Computed values

HSE06 run on interstitial oxygen near the interface between amorphous HfO₂ and the underlying amorphous InGa₃Zn₂O₈, 5.9 Å into the amorphous InGa3Zn2O8 from interface 1, bonded to 1 Ga + 1 O + 1 Zn at charge 0, bonded to 3 Ga at charge -2 (remark: one site in one model; a metastable level; includes a wider rearrangement of the stack; the defect moves or rebonds away from this site; not converged with the cell's size; its depth differs with its charge; this method missed its lab check; includes rebonding) finished: vertical charge transition level above the VBM of amorphous InGa₃Zn₂O₈ (charge -1 → -2) = 3.68 eV, structural relaxation energy after vertical charging, q = -1 to q = -2 = 2.41 eV, mass-weighted atomic displacement on charge capture or emission, ΔQ (-1/-2) = 28.4 amu^½ Å